First-principles data

| Crystal | Functional | Remark | Surface reaction energy ΔE, each adsorbate in its own cell [eV] |
|---|---|---|---|
| reaction of Ti(N(CH3)2)2Cl2* with Al(CH3)2* to form Ti(N(CH3)2)2Cl* and Al(CH3)2Cl* on Al-terminated Al3Ti(110) | r2SCAN+rVV10//rev-vdW-DF2 | this method puts whole depositions too far uphill; an adsorbate has partly split | 0.26 |